When a (001) surface slab of MgS (slab thickness of about 10 Å) is calculated with r²SCAN, the electron affinity (EA) is 2.3 eV.
We ran r²SCAN on the Al₄P₂AsSb (11-20) surface (R3m) (10.1 Å thick) and found that its electron affinity (EA) is 4.5 eV.
We ran GGA-PBE on the Al₂CuCo (100) surface (Pmn2₁) (8.2 Å thick) (remark: doubtful: it includes the strain energy of another functional's geometry) and found that its γ_surf is 1.2 J/m^2.
When ZnN2O6 (Pa-3) is measured, the formation enthalpy is -115.12 kcal/mol (298 K). When ZnN₂O₆ (Pa-3) is calculated with GGA-PBE (remark: doubtful: it includes the strain energy of another functional's geometry), the ΔE_f is -0.5 eV per atom.